Simulation summary

- amorphous indium gallium zinc oxide (In:Ga:Zn = 5:1:3 in atomic ratio) with interstitial oxygen, site hosting a peroxo group at defect charge 0, one O neighboring Zn at 2.03 Å and In at 2.18 and 2.65 Å, its partner In at 2.10 and 2.16 Å, Fermi level at the bottom of the conduction band, with respect to 1/2 O2: HSE06 (relaxed in HSE06) (remark: a learned potential made the glass; not checked against measurements, and a related check on crystals missed; one site in one model) formation energy in charge state -1 0.58 eV, formation energy in charge state -2 -0.40 eV
- B substituting for Si, plus added H, near the SiO2/Si(001) interface in structural model 2, in the amorphous SiO2, 0.6 Å away from interface 1: HISS (remark: one site in one model; not checked against measurements) energy change on passivation, with atoms exchanged with H2 molecules and the Fermi level at the centre of the silicon band gap (negative if energy is released) -0.87 eV